DFT results

Formula & Space group & System & Theory & Remark & Result \\
\hline
elementary step SiF2I* + * → SiF2* + I* on NbSi2(10-12) with Si termination & - & - & optB88-vdW//rev-vdW-DF2 & not checked against measurements & reaction energy E_rxn, non-interacting separate adsorbates -0.33 eV \\
CoSi & P213 & off-center C on Co's site & DFT (r2SCAN) & - & relaxation volume in a 216-site supercell 1.3 Å3; d_min(defect–Co) 1.88 Å; distance of the C defect atom from the centre of its site 1.09 Å; Bader net charge of the carbon atom forming the defect -2.06 e \\